{"formula": "Y4CSe", "sg": "C2/c, no. 15", "xc": "r²SCAN", "net magnetic moment μ [μ_B/atom]": 0.0}
{"formula": "CuKRb2O2", "sg": "Pnnm, no. 58", "xc": "HSE06", "theoretical band-gap energy [eV]": 2.8}
{"formula": "Cu3ZnF7", "sg": "R3m", "xc": "r2SCAN+U", "ωp [eV]": 0.32, "root-mean-square Fermi velocity [×10⁵ m/s]": 0.49, "ρ0λ product [×10⁻¹⁶ Ω m²]": 253, "minimum plasma frequency [eV]": 0.29, "plasma frequency along the direction where it is highest [eV]": 0.37, "ρλ product along the best axis [×10⁻¹⁶ Ω m²]": 181}
{"formula": "Ga3In2Mg4", "sg": "C2/m, no. 12", "xc": "r²SCAN", "CIE 1976 lightness": 93, "CIELAB a*": 0.00, "color parameter b*": 0.00, "C*ab": 0.00}